First-principles data

BCl3 adsorbed on bare 4H-SiC(11-20) (coverage 0.93 per nm², intact) was studied in rev-vdW-DF2//r²SCAN+rVV10 (remark: the same calculation in r2SCAN+rVV10 missed its lab check; at best metastable, as a reacted form is lower in r2SCAN+rVV10), where its adsorption energy (negative if bound) equals -3.04 eV.
Ge (Fd-3m) with V on 3.12% of the Ge sites (1.4×10²¹ cm⁻³) (periodic array of neutral dopants, at the undoped r2SCAN lattice, no spin-orbit coupling, conduction band edge taken at L) was studied in HSE06 on r²SCAN geometries (remark: this method missed its lab check), where its rise of the absorption edge (undoped host with as many holes in jellium) equals 0.847 eV, its optical effective mass (undoped host with as many holes in jellium) equals 0.317 m_e and its unscreened plasma energy (undoped host with as many holes in jellium) equals 2.44 eV.
the reactant complex of the gas-phase protolysis Ta(N(CH3)2)5 + HCOOH → Ta(N(CH3)2)4(HCOO) + HN(CH3)2 (singlet) was studied in r²SCAN-D4//ωB97X-D3(BJ) (remark: not checked against measurements), where its enthalpy at 298 K relative to the separated reactants equals -42.9 kJ/mol.
Carbon at the oxygen position in o-HfO2 (Pca21) (on the O site with 4 Hf neighbours at a mean 2.18 Å, net spin 1 μB at charge -1 and 0 μB at charge -2) was studied in HISS (remark: from an extrapolated curve; such barriers missed their lab check, and real ones can be far lower), where its classical capture barrier from the configuration-coordinate curves (hole capture at charge -2) equals 1.79 eV.
Within DFT-r2SCAN, carbon at an interstitial site in cubic BAs (F-43m) (in the lowest form on its migration path) (remark: not checked against measurements) is found to have a relaxation volume (charge -2, Fermi level at the valence band top) of 11.7 Å³ and a relaxation volume (charge -2, Fermi level at the conduction band bottom) of 13.9 Å³.
a Pca2_1 Hf0.5Zr0.5O2(001) ferroelectric capacitor with RuAl(110) top and bottom electrodes in short circuit (8 cation planes thick, ordered alloy, CsCl-type RuAl strained to fit the film, abrupt single-domain model, polarization counted from cubic fluorite, with 1/2 O added and 1/2 H added for each outermost cation at its top interface, polarized away from the top interface, at the interface that the polarization points toward) was studied in r²SCAN+rVV10 (remark: not checked against measurements; the film reconstructed here), where its distance from the film's outermost cations to the electrode's first plane equals 2.42 Å, its buckling of the electrode's first plane equals 0.50 Å, its Bader charge of the nearer half of the electrode equals 0.37 e/nm², its mean Bader charge of the film's outermost O equals -1.38 e and its greatest height of the film's O beyond its outermost cations equals 0.89 Å.
substitutional Si at the Ni site 4.3 Å below the Al-terminated NiAl(100) surface was studied in BEEF-vdW on rescaled rev-vdW-DF2 geometries (remark: the same calculation in rev-vdW-DF2 missed its lab check on pure metals; the clean slab may be magnetic), where its substitution energy (Si taken from solid Si, Ni returned to ferromagnetic solid Ni) equals 2.19 eV.
An O atom (bonded to 3 In and 1 Zn; 3.16 Å from the defect) at an O vacancy (charge +2; the missing O was bonded to 3 In and 1 Zn; nearest metals In at 2.3 Å, In at 2.5 Å, In at 2.6 Å, In at 2.8 Å and Zn at 2.9 Å) in a-In-Zn-O (cation ratio In:Zn = 2:1) was studied in DFT-r2SCAN (remark: such values missed their lab check; a learned potential made the glass; includes a lasting rearrangement of the glass), where its quadrupole coupling C_Q of ¹⁷O equals 1.99 MHz and its field-gradient asymmetry η equals 0.88.
The etch step (*N)2(*NH)Si(NH2) + HF(g) → (*N)(*NH)SiF(NH2) + *NH (HF breaking the Si-N back bond (to *N), with a neighbouring group of the surface as the proton's relay) on amorphous Si3N4 slab bearing 4.3 NH2 and 4.3 NH per square nanometer of surface (at the Si that starts bonded to N at 1.71, N at 1.71, N at 1.81 and N at 1.85 Å, whose 1.85 Å bond breaks, 1.16 nm² cell) was studied in HSE06-D3(BJ)//r²SCAN+rVV10 (remark: not checked against measurements; one patch of a glass that a learned potential made; one site of one small amorphous model; the surface is metastable, as it has a lower form), where its reaction energy (from the separated reactants to the product, at the best site found) equals -2.18 eV.
Within ωB97M-V/SMD//B3LYP-D4, the first saddle point along the reaction coordinate for Al–As cleavage by OH⁻ in water (AlAs modeled as an AlCl2(H2O)-AsH2 cluster) (3 further explicit waters, etchant at 1 mol/L, hydrolysis; at this point: Al-As breaks) is found to have a Al-As Wiberg bond order (bond to the leaving group) of 0.24, an intrinsic atomic orbital charge on the central Al of 1.15 e and an intrinsic atomic orbital charge on the leaving As of -0.66 e.
Within r²SCAN on r²SCAN+rVV10 geometries, the reaction Si-O + H2O → Si-OH + H-O of one molecule with one Si-O bond in amorphous TiSi2O6 network (at one 1.61 Å bond picked as typical, with the attacked Si bonded to 4 O, and the leaving O to 2 Si at an angle of 155° to the bond) (remark: barely checked against measurements; a learned potential made the glass; other bonds change too; probably about 0.2 eV too low, to judge by coupled cluster on molecules; the search is unsure in glasses with a metal; includes the molecule's move from another atom, where it may react more easily) is found to have an activation barrier (from the molecule's lowest state beside the bond) of 1.75 eV.
The reaction O-H* + TiCp(OMe)3 → O-Ti(C5H5)(OMe)2* + MeOH (first ligand exchange) on anatase TiO2(001) ALD starting surface with 4.7 terminal hydroxyls (OH) per nm² (1.28 nm² cell) was studied in RPBE//r²SCAN+rVV10 (remark: r2SCAN+rVV10 missed its lab check on barriers; a higher saddle may lie on the way; a lower path may exist), where its activation barrier (from the adsorbed state) equals -1.02 eV, its transition-state energy (relative to the separated reactants) equals 0.54 eV, its reverse barrier (from the adsorbed products) equals 0.01 eV and its overall barrier (largest rise from any state to a later one, desorption included) equals 1.55 eV.
interstitial H in amorphous Sn-Zn-O with an Sn/Zn atomic ratio of 1/1 was studied in DFT-HSE06 (remark: a learned potential made the glass; not checked against measurements; some of its traps are shallow in r2SCAN, and may ionise in a larger cell), where its standard deviation over sites of the energy as a hydroxyl beside two trapped electrons less that as a hydride (charge -1) equals 0.32 eV.
The reaction HBr(g) → HBr(surface, split or whole) on initially bare MgO(100), after adsorbing 11.4 HBr per nm² (1.41 nm² cell) was studied in RPBE//r²SCAN+rVV10 (remark: not checked against measurements; a rebuilt layer, which a real surface needn't reach), where its mean reaction energy (from 8.5 per nm² up to this coverage) equals 0.20 eV.
Within DFT-HSE06, the silicon–magnesium complex (Si_Hf–Mg_Hf) in ordered Hf0.5Zr0.5O2 (Pc) (polar orthorhombic phase, Hf and Zr in alternate (001) planes, charge -1, spin 1/2, about C1 symmetry, nucleus: Si with 4 O at 1.60 to 1.69 Å and 1 Zr at 2.94 Å, part of the defect, 3.24 Å from the atom with the most spin) (remark: this charge is never the stable one; the isotropic part lacks core polarization) is found to have a principal ²⁹Si hyperfine value (smallest in size) of 1.15 MHz, a principal ²⁹Si hyperfine value (middle in size) of 2.17 MHz and a principal ²⁹Si hyperfine value (largest in size) of 2.47 MHz.
Within r²SCAN-D4/SMD//B3LYP-D4 with no outer waters and a literature proton hydration energy, the acid dissociation [Mn(C2H6O7P2)(H2O)4] ⇌ [Mn(C2H5O7P2)(H2O)4]⁻ + H⁺ in water (ligand, in any protonation state: 1-hydroxyethane-1,1-diphosphonate) (remark: the same calculation in ωB97M-V/SMD missed its lab check; the method's mean absolute error on like measurements is 4.0 log units) is found to have a pKa at 25 °C of 7.4.
A Ga atom (bonded to 4 O; 2.88 Å from the defect) at interstitial H (charge -1; as H on metal; nearest metals Ga at 1.6 Å, Ga at 1.6 Å, Ga at 2.9 Å, Ga at 3.0 Å and Ga at 3.3 Å) in a-Ga-Zn-O (cation ratio Ga:Zn = 5:1) was studied in HSE06 on r²SCAN geometries (remark: such values missed their lab check; a learned potential made the glass; usually not the lowest form at this charge; the sign means little, as η is near 1), where its quadrupole coupling C_Q of ⁷¹Ga equals 14.9 MHz.
Within PBEsol ΔSCF on r²SCAN+rVV10 geometries, a C atom (bonded to O and Co, and to Cu of the surface; one of 2 alike) of intact adsorbed Co(CO)3(NO) on Cu(111) (clean surface) (coverage 1.14 per nm²) (remark: its lab check passed, but had no case like this) is found to have a core-level C 1s binding energy (from the Fermi level, calibrated to one measured line) of 286.16 eV.
a bilayer of WSSe (Se-W-S from the bottom) on WSSe (S-W-Se from the bottom) midway between AbA BcB and AbA CaC stacking (under a vertical pressure of 2 GPa, sites lettered from the bottom, anions in capitals) was studied in optB86b-vdW (remark: not checked against measurements; sensitive to the choice of valence shells), where its energy (enthalpy) relative to AbA BcB stacking equals 25.73 meV per unit cell and its interlayer spacing between the facing atomic planes equals 3.137 Å.
Within PBEsol on rescaled r²SCAN geometries, Cl migration by the interstitial mechanism in ZrSi2 (Cmcm) (at rest Cl takes a site of Si and pushes that atom out) (remark: not checked against measurements; reaching this path from the most stable site may cost more) is found to have a migration barrier for diffusion in three dimensions (without zero-point energy) of 2.32 eV and a migration barrier for diffusion in three dimensions (with zero-point energy from r2SCAN) of 2.33 eV.
Boron at the silicon position in sinoite (Si2N2O) (charge +1, C1 symmetry, local vibrational mode: the 2nd highest of 3, mostly of atoms other than the defect's B, in a phonon gap) was studied in DFT-r2SCAN (remark: its lab check passed, but had no case like this), where its harmonic wavenumber equals 826 cm-1 and its harmonic wavenumber (¹⁰B in place of ¹¹B at the defect's B) equals 831 cm-1.
the reaction Al(N(CH3)2)(hfac)* → Al(N(CH3)2)* + hfac* on Al/Cu-terminated θ-CuAl2(101) (hfac: hexafluoroacetylacetonate) was studied in optB88-vdW//rev-vdW-DF2 (remark: the same calculation in rev-vdW-DF2 missed its lab check; the surface itself rearranges; a much lower path may exist; DFT didn't follow the whole path), where its activation barrier from the adsorbed reactant equals 1.74 eV.
Within ωB97X-D3(BJ), the GeCl4 + BBr3 → GeBrCl3 + BBr2Cl TS (ligand exchange, gas phase) (singlet path) is found to have a Ge-Cl distance (breaking bond) of 2.39 Å, a Ge-Cl Mayer bond order (breaking bond) of 0.58, a B-Br distance (breaking bond) of 2.08 Å, a B-Br Mayer bond order (breaking bond) of 0.89, a Ge-Br distance (forming bond) of 2.56 Å and a Ge-Br Mayer bond order (forming bond) of 0.58.
Within DFT-HSE06, an As dangling bond (backed by one As, one Ga and one In) with added Cl near the interface of Al2O3 on As-terminated In0.5Ga0.5As(001) (1.3 Å into the In0.5Ga0.5As from interface 2, the lower As-terminated (001) face of In0.5Ga0.5As against Al2O3) (remark: one site in one model; the passivant doesn't stay bonded at the defect; the defect moves or rebonds away from this site) is found to have a net spin moment (charge state -2) of 0.00 μB, a length of the Cl atom's shortest bond, to Al (charge state -2) of 2.364 Å and an intrinsic atomic orbital (IAO) charge of the Cl atom (charge state -2) of -0.26 e.
atomic I adsorbed on Co/Si-terminated CoSi(100) precovered with 1.3 iPr-amd per nm² (1.56 nm² cell, iPr-amd: N,N'-diisopropylacetamidinate) was studied in r²SCAN+rVV10//rev-vdW-DF2 (remark: the same calculation in rev-vdW-DF2 missed its lab check on clean surfaces; the slab's lower magnetic state isn't used; the clean surface's cell may differ in width), where its change in adsorption energy from the clean surface (positive if weaker) equals -0.09 eV.
Within DFT-HSE06, Hg on Ga's site in β-Ga2O3 (C2/m) (charge +1, spin 1, on the Ga site with 6 O at a mean 2.00 Å, about Cs symmetry, nucleus: Hg with 6 O at 2.09 to 2.20 Å, part of the defect and with the most spin) (remark: the isotropic part lacks core polarization) is found to have a principal ¹⁹⁹Hg hyperfine value (smallest in size) of -1686 MHz, a principal ¹⁹⁹Hg hyperfine value (middle in size) of -1692 MHz and a principal ¹⁹⁹Hg hyperfine value (largest in size) of -1743 MHz.
Vanadium at an interstitial site adjacent to a substitutional gold dopant in diamond cubic Si (Fd-3m) (net spin 1 μB at charge +1 and 2 μB at charge 0) was studied in DFT-HSE06 (remark: may be a broken-symmetry spin state), where its transition level above valence band (+1/0) equals 0.28 eV and its transition level below conduction band (+1/0) equals 0.86 eV.
Within binary-encounter-Bethe (BEB) theory on G0W0 levels//ωB97X-D3(BJ), gaseous WO2F (name: fluorodioxotungsten) (remark: not checked against measurements) is found to have a peak total electron-impact ionization cross section of 8.56 Å² and an electron energy at the peak of the ionization cross section of 96 eV.
the reaction SiCl* → Cl* + Si* on Si-terminated tetragonal WSi2(112) precovered with 12.1 O per nm² (1.24 nm² cell) was studied in optB88-vdW//rev-vdW-DF2 (remark: not checked against measurements; the surface itself rearranges; the layer rearranges into a higher form than its reference, and a lower one may exist; an adsorbed state may be short-lived; may include a further rebuilding of the surface; the products may have a lower form, or attract), where its reaction energy (each species adsorbed separately) equals -0.42 eV.
An O atom (bonded to 1 In, 2 Ga and 1 Zn at 1.84 to 2.23 Å) in amorphous In-Ga-Zn-O (In:Ga:Zn = 1:4:1) (defect-free, quenched sample 8) was studied in HSE06 on r²SCAN geometries (remark: such values missed their lab check; a learned potential made the glass), where its quadrupole coupling C_Q of ¹⁷O equals -3.84 MHz.
Osmium at the aluminum position in α-Al2O3 (charge +2, spin 3/2, about C3 symmetry, nucleus: O with 3 Al at 1.90 to 2.07 Å and 1 Os at 1.91 Å, 1.91 Å from the atom with the most spin, mean of 3 alike) was studied in r²SCAN on HSE06 geometries, where its quadrupole coupling eQVzz/h of ¹⁷O equals -3.50 MHz and its net spin on the atom (in its Voronoi cell) equals 0.188 electrons.
Within DFT-r2SCAN, calcium at the silicon position in RuSi (Pm-3m) (rich limits set by the pure elements or spontaneous vacancies, ignoring other compounds) (remark: not checked against measurements; may not be converged with the cell's size) is found to have a solution energy (Ru-rich, Ca from bulk Ca) of 0.91 eV and a solution energy (Si-rich, Ca from bulk Ca) of 1.18 eV.